Simulation summary

(110)-oriented rock-salt MgO/CaO superlattice, 1/1 periodicity in cation planes, stress-free P4/mmm structure, pseudocubic frame with a ≤ b / PBEsol on r2SCAN+rVV10 geometries (remark: not checked against measurements) / average Born effective charge of O along the a axis -2.22 e / average Born effective charge of O along the b axis -2.22 e / mean O Born charge Z* parallel to the c axis -2.21 e
wurtzite Al₀.₆₇Sc₀.₃₃N with 4.17% Mg and 4.17% Ti on the cation sublattice, σ = 0, single SQS configuration, Al₂₈Sc₁₆Ti₂Mg₂N₄₈ / DFT (LDA) (remark: the same calculation in r2SCAN+rVV10 missed its lab check) / high-frequency relative permittivity ε∞ perpendicular to c 5.56 / εzz^∞ (z ∥ c) 5.95
amorphous InGaZnO₄ with a low mass density of 5.24 g cm⁻³, Ga atom (bonded to 4 O; 3.33 Å from the defect) at an O vacancy holding one H (charge +1; as H on metal; the missing O was bonded to 1 In, 1 Ga and 1 Zn; nearest metals In at 2.1 Å, Zn at 2.4 Å, Ga at 3.3 Å, In at 3.5 Å and Zn at 3.7 Å) / DFT (r2SCAN) (remark: not checked against measurements; a learned potential made the glass; includes a lasting rearrangement of the glass; without the cell's charged background, about 0.2 eV higher per unit of positive charge; with the core hole its sign may differ) / initial-state Ga 1s core-level binding energy shift relative to the Ga average in the defect-free film 0.63 eV / ΔEB(Ga 1s, initial state) with respect to the same site in the defect-free cell 0.34 eV
reaction Pt(MeCp)(CH3)3* + H* → Pt(MeCp)(CH3)2* + CH4* on Si-terminated PtSi(011) (axes b < a < c) / harmonic transition-state theory on r2SCAN+rVV10//rev-vdW-DF2 (remark: the same calculation in rev-vdW-DF2 missed its lab check on barriers) / log10 of the forward rate constant in site⁻¹ s⁻¹ at 200 °C and unit coverages 1.3 / log10 of the forward rate constant in site⁻¹ s⁻¹ at 300 °C and unit coverages 3.4 / log10 of the forward rate constant in site⁻¹ s⁻¹ at 400 °C and unit coverages 4.8 / 300 °C reverse rate constant per site at unit coverages, log10(k/s⁻¹) -13.9